Calculated properties

Compound & Space group & Case & Theory & Remark & Result \\
\hline
o-hafnium(IV) oxide & No. 29 & complex of Ta replacing Hf and Al replacing Hf, lowest-energy structure taken separately for each charge & HSE06 & the supercell may bias an open shell's anisotropy; it may have changed its form; not checked against measurements & thermodynamic transition level ε(0/-1) relative to the valence band maximum under -2% biaxial strain in the (001) plane 5.016 eV \\
wurtzite gallium mononitride & - & complex of P replacing N and Ca replacing Ga, lowest-energy structure taken separately for each charge & HSE06 & the pair may not be bound; a charge isn't stable at this strain; not checked against measurements & thermodynamic transition level ε(0/-1) relative to the valence band maximum under -2% biaxial strain in the (001) plane 0.874 eV; defect level E(0/-1) − E$_v$ in the most stable orientation, uniaxially stressed along [100] to -1% strain 1.028 eV \\